Computed values

## SnAg2K3Cl9 [P-3m1, No. 164]
r2SCAN+rVV10 results
nearest neighbours (Sn–Cl): 2.47 Å
nearest neighbours (Ag–Cl): 2.58 Å
nearest neighbours (K–Cl): 3.18 Å

## Ru7V3 [Immm, No. 71]
r2SCAN results
nearest neighbours (V–Ru): 2.41 Å
nearest neighbours (Ru–Ru): 2.65 Å

## MgCs2GeO4 [Pc, No. 7]
r2SCAN results
nearest neighbours (Ge–O): 1.76 Å
nearest neighbours (Mg–O): 1.94 Å
nearest neighbours (Cs–O): 3.08 Å

## Ba3Pt [Cmmm]
r2SCAN+rVV10 results
nearest neighbours (Ba–Pt): 3.07 Å

## Ta2Mo [Cmcm]
r2SCAN results
nearest neighbours (Ta–Mo): 2.71 Å

## Na5GaO4 [Pbca]
r2SCAN results
nearest neighbours (Ga–O): 1.85 Å
nearest neighbours (Na–O): 2.22 Å

## InZrFe2 [Pmma, No. 51]
r2SCAN results
nearest neighbours (Fe–Fe): 2.43 Å
nearest neighbours (Fe–Zr): 2.62 Å
nearest neighbours (Fe–In): 2.72 Å

## InLaBa [P4/nmm, No. 129]
r2SCAN results
nearest neighbours (La–In): 3.33 Å
nearest neighbours (Ba–In): 3.51 Å

## BiCdNa [P63mc, No. 186]
r2SCAN+rVV10 results
nearest neighbours (Cd–Bi): 2.97 Å
nearest neighbours (Na–Cd): 3.19 Å

## MoV4Ti [F-43m, No. 216]
r2SCAN results
nearest neighbours (V–V): 2.47 Å
nearest neighbours (Ti–V): 2.91 Å
nearest neighbours (V–Mo): 2.91 Å

## Rh5MgY2B2 [P4/mbm, No. 127]
r2SCAN results
nearest neighbours (Rh–B): 2.21 Å
nearest neighbours (Y–B): 2.73 Å
nearest neighbours (Mg–Rh): 2.76 Å

## ZnF2 [Cmce, No. 64]
r2SCAN+rVV10 results
nearest neighbours (Zn–F): 2.03 Å

## IrNiTeO6 [P-31c, No. 163]
r2SCAN+U results
nearest neighbours (Te–O): 1.96 Å
nearest neighbours (Ir–O): 1.99 Å
nearest neighbours (Ni–O): 2.12 Å

## Pr2CN3Br [Cmmm, No. 65]
r2SCAN results
nearest neighbours (C–N): 1.23 Å
nearest neighbours (Pr–N): 2.33 Å
nearest neighbours (Pr–Br): 3.22 Å

## Sn2MnLi4Se7 [Cc, No. 9]
r2SCAN+rVV10 results
nearest neighbours (Sn–Se): 2.48 Å
nearest neighbours (Li–Se): 2.49 Å
nearest neighbours (Mn–Se): 2.53 Å

## Cu8Fe2O21P4 [C2/m, No. 12]
r2SCAN+U results
nearest neighbours (P–O): 1.52 Å
nearest neighbours (Cu–O): 1.90 Å
nearest neighbours (Fe–O): 1.98 Å

## AcLa2Cs3Se6 [C2/m, No. 12]
r2SCAN+rVV10 results
nearest neighbours (La–Se): 3.04 Å
nearest neighbours (Ac–Se): 3.11 Å
nearest neighbours (Cs–Se): 3.60 Å

## Ti3CSe3 [P21/m, No. 11]
r2SCAN results
nearest neighbours (Ti–C): 2.11 Å
nearest neighbours (Ti–Se): 2.48 Å

## PtCo2Te4 [Fd-3m, No. 227]
r2SCAN results
nearest neighbours (Co–Te): 2.55 Å
nearest neighbours (Pt–Te): 2.57 Å

## TaK3S4 [Pnma, No. 62]
r2SCAN+rVV10 results
nearest neighbours (Ta–S): 2.27 Å
nearest neighbours (K–S): 3.10 Å

## IrCs2Cl6 [Fm-3m, No. 225]
r2SCAN+rVV10 results
nearest neighbours (Ir–Cl): 2.34 Å
nearest neighbours (Cs–Cl): 3.58 Å

## SrCuSe2O8 [P-1, No. 2]
r2SCAN+U results
nearest neighbours (Se–O): 1.63 Å
nearest neighbours (Cu–O): 1.99 Å
nearest neighbours (Sr–O): 2.79 Å

## C19H15N3 [P-1]
r2SCAN+rVV10 results
nearest neighbours (C–H): 1.08 Å
nearest neighbours (C–N): 1.32 Å
nearest neighbours (N–N): 1.37 Å
nearest neighbours (C–C): 1.39 Å

## C12H14Cl2N2O2 [C2/c, No. 15]
r2SCAN+rVV10 results
nearest neighbours (H–N): 1.02 Å
nearest neighbours (C–H): 1.08 Å
nearest neighbours (C–O): 1.23 Å
nearest neighbours (C–C): 1.39 Å
nearest neighbours (C–Cl): 1.79 Å